Simulation summary

Q: What does PET-OMat-S (machine-learned potential) give for SrLaPt2P2 (space group P-3m1)?
A: The elastic stiffness c44 is 32.26 GPa, the Voigt-Reuss-Hill Poisson ratio ν_VRH is 0.330, the speed of sound (longitudinal, polycrystalline) is 4.035 km/s, the polycrystalline shear wave velocity is 2.033 km/s and the Debye temperature from elastic wave velocities is 242.7 K.

Task: estimate the GW (G₀W₀@r2SCAN) result for Be2Zn3Se3Te2 (space group No. 160).
Answer: calculated electronic band gap 2.2 eV

Q: What does r2SCAN+rVV10 give for trigonal Ge2Bi2Te5 (ε_biax = -0.8% in the (0001) plane)?
A: The hole effective mass mh* harmonically averaged over directions is 0.132 m_e, the strain energy per atom is 1.077 meV per atom and the average in-plane stress (tensile positive) is -0.654 GPa.

Task: estimate the DFT (PBEsol) result for Sb2TeO6 (space group Cmce).
Answer: absorption edge at α = 10 μm⁻¹ 2.224 eV, optical reflectance for 589 nm light 24.04 %, index of refraction n for 589 nm light 2.879, k at 589 nm 0.336, index of refraction n for 193 nm light 2.354 and k at 193 nm 1.432